According to DFT-r2SCAN, Mg2NiMn3O8 (C2/m) has a theoretical least direct gap of 0.63 eV.